Compound, Space group, System, Method, Remark, Result
Sc₄AgCu (110), P4/mmm, 9.1 Å thick layer, r2SCAN meta-GGA, -, mean distance to the nearest neighbour 2.750 Å; distance between the film's outermost nuclei 6.919 Å; shortest distance between two atoms 2.639 Å
Ca₂PbBr₆, -, 2D form, HSE06 hybrid DFT, -, ionization energy 7.7 eV
SrCa5Se6, C2/m, "(010) surface, 18.9 Å film", HSE06 hybrid DFT, -, surface energy 0.9 J/m2
PtPd₂Ni₉, P4/mmm, "Zn_Pt center, 1 in every 4 substituted", GGA-PBEsol, -, density of states within about 0.4 eV of the Fermi level 1.463 states/eV per atom; spin polarisation near the Fermi level -58.69 %; net spin moment of the cell 27.07 μB; largest spin moment on one atom 0.725 μB
Ir₂Ni (001), I4/mmm, 16.2 Å thick layer, vdW-DF-C09, doubtful: it includes the strain energy of another functional's geometry, surface energy 3.9 J/m2
TiBi4, P4/mcc, "(100) surface, 13.9 Å film", vdW-DF, doubtful, density of states within about 0.2 eV of the Fermi level 0.905 states/eV per atom
LaY2AlO6, R3, -, SevenNet-l3i5+D3(BJ) (machine-learned potential), -, volume 13 Å³/atom
Ti₅Sn₃, P6₃/mcm, "Si_Ti center (8-fold site), 1 in every 20 substituted", BLYP, -, density of states within about 0.4 eV of the Fermi level 0.948 states/eV per atom
NbRhNi₂, Pmmn, -, GGA-PBEsol, without LO-TO splitting, highest zone-center phonon frequency 260 cm-1
AsS₂, C2, "2D form, 2L", r²SCAN+D3(BJ)-ATM, -, mean electron effective mass 1.32 m_e
Zr3NbTe8, R-3m, -, rVV10, -, formation energy -0.7 eV/atom
Nb3Si5C8, P3m1, -, PET-OMAD-S (machine-learned potential), -, bulk modulus 198 GPa
HfPt2Au, P4/mmm, "(110) surface, 7.3 Å film", GGA-PBEsol, -, work function 4.9 eV
ZrSnTe4, P2/m, -, rMS-RPBEl, doubtful, density of states within about 0.2 eV of the Fermi level 0.376 states/eV per atom
double perovskite Ba₂CaReO₆, I4/m, "vanadium replacing Re, 1 in every 4 substituted", rev-vdW-DF2, doubtful: it includes the strain energy of another functional's geometry, substitution energy -2.0 eV
1T-SiTe₂, -, "Bi_Te center, 1 in every 36 substituted", PET-OMat-S (machine-learned potential), doubtful: it includes the strain energy of another functional's geometry, substitution energy 0.7 eV